Simulation summary

PBEsol ΔSCF on r2SCAN+rVV10 geometries run on clean Cu(111) surface, surface Cu atom (bonded to 9 Cu, and to Cl of the adsorbate; level with the adsorbate-free surface's top heavy atom; one of 4 alike) beside reacted SiMeCl3 (split into CH3Cl2Si (on Cu) and Cl (on Cu)), adsorption density 1.14 nm⁻² (remark: its lab check passed, but had no case like this; other products may be lower) finished: Cu 2p3/2 core-electron binding energy (CEBE) from EF on a scale anchored to one measured line = 932.60 eV, XPS chemical shift of Cu 2p3/2 from the substrate component = -0.21 eV